DFT results

CaNbB4 (P6/mmm)
functional: HSE06
DOS within ~0.2 eV of EF: 0.294 states/eV per atom

PtNi3 (I4/mmm), (100) face, slab thickness = 3.6 Å
functional: HSEsol
remark: doubtful: the cells may be in different spin or electronic states, so their differences needn't come from the stated change
DOS within ~0.2 eV of EF: 0.243 states/eV per atom
spin polarization near the Fermi level: -4.83 %
largest on-site spin moment: 1.365 μ_B

ZrTaRu (I4mm), (110) face, slab thickness = 11.3 Å
functional: r2SCAN
DOS within ~0.2 eV of EF: 0.780 states/eV per atom

Zr6N2O (Pnnm), (001) face, slab thickness = 19.5 Å
functional: HSE06
DOS within ~0.2 eV of EF: 0.443 states/eV per atom

CaAu2AgZn2 (P-3m1), (10-10) surface, 7.7 Å film
functional: r2SCAN
remark: doubtful
DOS within ~0.2 eV of EF: 0.285 states/eV per atom

SrPdMnGe2 (I-4m2)
functional: r2SCAN-L
DOS within ~0.2 eV of EF: 0.427 states/eV per atom
spin polarization near the Fermi level: 30.02 %
largest on-site spin moment: 3.432 μ_B

Mo2CoNi (I4/mmm), (100) face, slab thickness = 5.5 Å
functional: SCAN+rVV10
remark: doubtful
DOS within ~0.2 eV of EF: 0.768 states/eV per atom
spin polarization near the Fermi level: 1.25 %
largest on-site spin moment: 1.644 μ_B

LaAu2AgAl2 (P-3m1), (10-10) surface, 11.5 Å film
functional: r2SCAN
DOS within ~0.2 eV of EF: 0.561 states/eV per atom

LaFe2Si (R3m), (11-20) surface, 3.9 Å film
functional: PBEsol
DOS within ~0.2 eV of EF: 1.078 states/eV per atom
spin polarization near the Fermi level: -27.12 %
largest on-site spin moment: 1.872 μ_B

hcp Sn (P63/mmc)
functional: WC
DOS within ~0.2 eV of EF: 0.523 states/eV per atom
Fermi-surface average of vF: 12.11 10⁵ m/s

LaIr2GeP (P4/nmm), (100) surface, 4.1 Å film
functional: r2SCAN
remark: doubtful
DOS within ~0.2 eV of EF: 0.623 states/eV per atom

PtAg3Zn4 (P4/mmm), (110) face, slab thickness = 8.2 Å
functional: HSE06
remark: doubtful
DOS within ~0.2 eV of EF: 0.260 states/eV per atom